| Crystal | Symmetry | System | Method | Remark | Result |
|---|---|---|---|---|---|
| Ba₂MgSeO₆ | Fm-3m, No. 225 | - | PBEsol | - | electron effective mass m* 0.28 m_e |
| C₆H₁₁NO₅ | P1, No. 1 | under uniaxial strain of +1.5% in the [010] direction | r²SCAN+D3(BJ) | - | lattice parameter a 5.369 Å; unit-cell parameter b 5.876 Å; c lattice constant 6.489 Å; mass density 1.604 g/cc; average nearest-neighbor distance 1.078 Å; min. N–1NN distance 1.035 Å |
| Sr2TeI2 | R-3m | - | vdW-DF-cx | - | harmonic mean of the directional hole effective masses 0.577 m_e; G_H 10.52 GPa; Hill-averaged Young's modulus 26.92 GPa; elastic constant C11 38.78 GPa; elastic constant C12 11.96 GPa |
| C₁₂H₃₆Cl₁₂O₆S₆Tc₃ | P-1, No. 2 | at 3 GPa | HSE06 | doubtful | electron effective mass m* 4.54 m_e |